formula, space group, case, functional, remark, energy relative to the Pmn21 ordering [meV per atom]
ordered WS₀.₅Se₁.₅, #25, -, r2SCAN+D3(BJ), -, 0.364
ordered Mg₀.₂₅Zn₀.₇₅O, #26, ordered Pmc21 structure with 42% unlike-atom pairs, RPBE, doubtful: it includes the strain energy of another functional's geometry, -1.947
ordered Sn₀.₅Si₀.₅O₂, #12, -, PBE, doubtful: it includes the strain energy of another functional's geometry, -7.040
ordered In₀.₅Ga₀.₅As, #39, -, MACE-MPA-0 (machine-learned potential), -, -2.374
ordered SnS₀.₅Se₀.₅, #8, -, HSE06, doubtful: it includes the strain energy of another functional's geometry, 0.039
TiVO₄, #14, -, revPBE, doubtful: it includes the strain energy of another functional's geometry, 9.814
ordered Mg₀.₅Zn₀.₅O, #8, ordered Cm structure with 54% unlike-atom pairs, PBE, -, -0.474
ordered WS₁.₅Se₀.₅, #26, -, GFN1-xTB (tight binding), -, 1.256
Cu3PS4, P21, -, LDA, doubtful: it includes the strain energy of another functional's geometry, 120.2
ordered InTe₀.₅S₀.₅, #8, -, r2SCAN, doubtful: it includes the strain energy of another functional's geometry, -2.517
Zn₃WN₄, #4, -, PBE, doubtful: it includes the strain energy of another functional's geometry, 154.6
Al₃P₂As, #44, -, GFN1-xTB (tight binding), -, -9.566
ordered In₀.₅Ga₀.₅P, #38, -, PET-OMAD-S+D3(BJ) (machine-learned potential), -, 10.13